LAK run on MgCdHg2Se4 in Pmm2 finished: theoretical widest gap in the density of states around EF = 0.823 eV, theoretical E_gap (HOMO-LUMO) = 0.823 eV
DFT-PBE run on WTe2, neutral Te-on-W antisite in a sheet, 36-atom cell finished: ionisation energy = 4.45 eV
MACE-MPA-0 (machine-learned potential) run on InGa2AsSb2 in I-4m2, Sn substituting for In, 1 in 5 finished: energy of substitution = 0.32 eV
HSE06@PBE run on HgZnS2 in P63mc finished: theoretical widest gap in the density of states around EF = 1.449 eV, theoretical E_gap (HOMO-LUMO) = 1.449 eV